Ni8Mg3MnSn4 (Pm-3m) | PBEsol (remark: doubtful: it includes the strain energy of another functional's geometry) | excess enthalpy over a mechanical mixture of Fm-3m Ni2MnSn and Fm-3m Ni2MgSn -1.134 meV per atom